| compound | space group | functional | elastic modulus C33 [GPa] | elastic modulus C44 [GPa] | Poisson's ratio from the Hill-averaged bulk and shear moduli | longitudinal sound velocity vl (polycrystalline) [km s⁻¹] | vt (polycrystal) [km s⁻¹] | elastic Debye temperature θD [K] |
|---|---|---|---|---|---|---|---|---|
| TiTa2SiC4 | P3m1 | DFT-PBEsol | 345.9 | 51.68 | 0.332 | 6.186 | 3.105 | 444.7 |